Computed values

Fe4IrCoSi2 (P-4m2), Sn substituting for Si, 1 in 8; vdW-DF-cx; electronic density of states near the Fermi level (within about 0.4 eV): 0.662 states/eV per atom; spin polarization near the Fermi level: -20.86 %; total spin moment ms of the cell: 38.18 μB; max. atomic spin moment ms: 2.678 μB
Ta-Pt-In compound TaPt₁₂In₃ (P4/mmm, #123), Ge_In (site 1 of 2), site fraction 1/6; HSE06 hybrid DFT; substitution energy E_sub: 0.53 eV